Computed values

Calculations on hexagonal K2 Nd18 Te21 (No. 189) with r2SCAN+rVV10 yield a maximum phonon frequency ω_max at the Gamma point (no NAC) of 163 cm⁻¹.
With r²SCAN, we obtain for rhombohedral C6 Nb7 (No. 148) a maximum phonon frequency ω_max at the Gamma point (no NAC) of 665 cm⁻¹.